DFT results

## Ca3AcTi4O12 (Pm)
r2SCAN+U results
formation enthalpy: -3.48 eV per atom